Simulation summary

Calculations on a (1 0 1)-oriented surface of Ba$_2$PdSi (space group P2$_1$/m, #11) with r2SCAN yield an electron work function of 2.32 eV.

With r2SCAN+rVV10, we obtain for Sb$_3$Te$_2$S (space group P-3m1, #164) a bulk elastic modulus of 31 GPa.